First-principles data

compound; system; method; remark; Gibbs energy of the intermediate relative to the separated reactants (adduct, 25 °C) [kJ/mol]
aqueous cleavage of the Si-O bond of Si(OH)3-OH by acetic acid; 3 additional explicit water molecules, 1 M etchant, associative mechanism; LC-ωPBE-D3(BJ)/SMD//B3LYP-D4; this method missed its lab check; 51.2
aqueous cleavage of the Si-O bond of Si-OH at a corner of the cube Si8O12, whose other corners bear H (a cluster model of SiO2) by water (helped by H3PO4); 3 additional explicit water molecules, 1 M etchant, associative mechanism; ωB97M-V/SMD//B3LYP-D4; "this method missed its lab check; a structure keeps a stray imaginary mode"; 61.4
the aqueous cleavage of the B-O bond of BF2-OSi(OH)3 (a cluster model of borosilicate glass) by H3PO4; 3 further explicit waters, etchant at 1 mol/L, associative path; LC-ωPBE-D3(BJ)/SMD//B3LYP-D4; this method missed its lab check; -36.2
aqueous Si(SiH3)3–F + H2O reaction (Si–F cleavage, cluster model of Si following a halogen etch); +6 explicit H2O, pure H2O, associative; ωB97M-V/SMD//B3LYP-D4; this method missed its lab check; 56.1